Calculated properties

r2SCAN+D3(BJ)-ATM predicts that Ag4Sn2Se5 (R-3m) has a density of states within about 0.4 eV of the Fermi energy of 0.444 states/eV per atom. PBEsol gives Li substituting for Fe in AgFe2GaTe4 (I-42m, No. 121) (1/8 substitution) (remark: doubtful: the moment doesn't fit the electron count, so bands are partly filled on this k-mesh) a density of states within about 0.4 eV of the Fermi energy of 0.634 states/eV per atom, a spin polarisation of the electronic states near the Fermi level of -10.07 %, a total magnetization of the cell of 4.061 Bohr magnetons and a maximum local spin moment of 2.997 Bohr magnetons. optB86b-vdW gives neutral B at an interstitial site in Ni6InSn (P-6m2, No. 187) (periodic cell with 24 atoms) a density of states within about 0.4 eV of the Fermi energy of 0.739 states/eV per atom. SCAN+rVV10 predicts that Hf2TaSe4Te2 (P3m1, No. 156) has a density of states within about 0.4 eV of the Fermi energy of 0.311 states/eV per atom.